Relaxed structures from a DFT study of the aqueous equilibrium [Rh(H2O)6]³⁺ + C3H2O4²⁻ ⇌ [Rh(C3H2O4)(H2O)4]⁺ + 2 H2O; ligand, in any protonation state: malonate

They can include metastable forms and fragments. Learned potentials proposed many of the starting structures.

A dissolved species (3 C, 10 H, 8 O and 1 Rh atoms, charge +1, singlet), relaxed in B3LYP-D4 in a continuum of water:
22
pbc="F F F"
Rh 0.137 0.211 0.684
O -1.112 0.877 -0.704
C -1.283 0.314 -1.868
O -2.145 0.733 -2.641
C -0.365 -0.825 -2.284
C -0.103 -1.938 -1.281
O 0.192 -1.631 -0.05
O -0.124 -3.116 -1.642
H 0.617 -0.369 -2.509
H -0.745 -1.265 -3.212
O 0.046 2.085 1.611
O -1.485 -0.36 1.803
O 1.44 -0.402 2.202
O 1.79 0.767 -0.398
H 0.895 2.561 1.589
H -0.596 2.679 1.18
H -1.617 -1.326 1.777
H -2.312 0.025 1.458
H 1.659 -1.349 2.142
H 1.071 -0.275 3.095
H 2.465 1.201 0.155
H 1.575 1.402 -1.106

A dissolved species (3 C, 12 H, 9 O and 1 Rh atoms, charge +1, singlet), relaxed in B3LYP-D4 in a continuum of water:
25
pbc="F F F"
Rh -0.324 -1.143 0.784
O 0.49 3.988 -1.861
C 0.563 2.776 -1.327
O 0.928 2.584 -0.177
C 0.155 1.695 -2.306
C 0.32 0.335 -1.663
O -0.601 0.052 -0.808
O 1.312 -0.37 -1.914
H 0.775 1.786 -3.21
H -0.894 1.873 -2.588
O -0.14 -2.26 2.532
O -1.489 -2.57 0.091
O -1.978 -0.19 1.582
O 1.307 -2.082 -0.009
O 0.969 0.372 1.564
H 0.762 4.661 -1.207
H 0.781 -2.516 2.721
H -0.636 -3.097 2.474
H -1.715 -2.34 -0.824
H -1.986 -0.212 2.556
H -2.786 -0.66 1.305
H 1.472 -1.555 -0.858
H 1.054 -2.981 -0.288
H 0.7 0.682 2.445
H 0.963 1.171 0.984

A dissolved species (3 C, 10 H, 8 O and 1 Rh atoms, charge +1, singlet), relaxed in B3LYP-D4 in a continuum of water:
22
pbc="F F F"
Rh -0.2 -0.596 -0.372
O 1.469 0.473 -0.377
C 1.704 1.471 0.428
O 2.804 2.024 0.431
C 0.585 1.984 1.321
C -0.237 0.966 2.098
O -0.68 -0.096 1.486
O -0.518 1.168 3.28
H -0.123 2.519 0.662
H 0.998 2.715 2.023
O -1.32 0.937 -1.152
O 0.297 -1.28 -2.285
O 0.848 -2.172 0.416
O -1.927 -1.777 -0.46
H 0.742 -2.216 1.385
H -1.732 -2.731 -0.474
H -0.43 -1.187 -2.927
H -1.857 0.647 -1.913
H 1.808 -2.094 0.26
H -2.502 -1.64 0.314
H 1.048 -0.79 -2.667
H -0.777 1.679 -1.476

A dissolved species (3 C, 10 H, 8 O and 1 Rh atoms, charge +1, singlet), relaxed in B3LYP-D4 in a continuum of water:
22
pbc="F F F"
Rh 0.548 0.234 -0.355
O -0.023 0.606 1.507
C -1.046 0.046 2.088
O -1.297 0.281 3.271
C -1.962 -0.857 1.276
C -1.323 -1.894 0.364
O -0.336 -1.542 -0.41
O -1.765 -3.043 0.326
H -2.558 -0.193 0.624
H -2.656 -1.362 1.955
O 1.519 2.086 -0.381
O -1.106 1.172 -1.125
O 2.193 -0.723 0.416
O 1.31 -0.112 -2.272
H 1.466 2.538 0.48
H 2.469 2.026 -0.589
H -0.873 1.85 -1.786
H -1.715 0.557 -1.574
H 2.09 -0.886 1.372
H 3.007 -0.193 0.328
H 1.168 -1.032 -2.56
H 0.889 0.442 -2.954

A dissolved species with 12 outer waters (3 C, 34 H, 20 O and 1 Rh atoms, charge +1, singlet), relaxed in B3LYP-D4 in a continuum of water:
58
pbc="F F F"
Rh 0.046 0.04 -0.176
O 1.982 0.554 -0.079
C 2.541 1.175 0.906
O 3.775 1.312 0.937
C 1.689 1.795 1.999
C 0.55 0.966 2.569
O -0.214 0.295 1.781
O 0.332 0.977 3.793
H 1.221 2.691 1.552
H 2.337 2.129 2.815
O -0.457 1.998 -0.463
O 0.29 -0.374 -2.195
O 0.557 -1.916 0.171
O -1.945 -0.501 -0.367
H 0.358 -2.199 1.117
H -2.004 -1.466 -0.613
H -0.565 -0.183 -2.671
H -1.306 2.226 0.024
H 1.527 -2.11 -0.02
H -2.455 -0.378 0.491
H 0.96 0.263 -2.571
H -0.548 2.273 -1.415
O -3.241 -0.012 1.867
H -4.184 -0.293 1.946
H -2.766 -0.349 2.663
O -2.101 0.405 -3.136
H -1.748 1.317 -3.198
H -2.422 0.322 -2.219
O -1.694 -3.084 -1.009
H -0.758 -2.954 -0.749
H -1.675 -3.225 -1.968
O -0.453 2.686 -3.057
H -0.502 3.631 -3.267
H 0.482 2.42 -3.199
O 3.055 -2.54 -0.365
H 3.083 -3.123 -1.138
H 3.692 -1.81 -0.565
O -2.583 2.518 1.002
H -3.347 2.882 0.53
H -2.887 1.65 1.364
O 4.82 -0.471 -0.864
H 4.511 0.227 -0.229
H 5.735 -0.67 -0.614
O -1.669 -0.931 3.968
H -0.993 -0.211 4.046
H -1.982 -1.112 4.867
O -5.871 -0.77 2.073
H -6.085 -1.547 1.531
H -6.483 -0.083 1.764
O -0.047 -2.741 2.605
H -0.48 -3.607 2.573
H -0.668 -2.155 3.101
O 2.072 1.514 -2.814
H 2.238 1.555 -1.854
H 2.906 1.122 -3.182
O 4.431 0.333 -3.48
H 4.622 0.011 -2.565
H 4.323 -0.471 -4.011
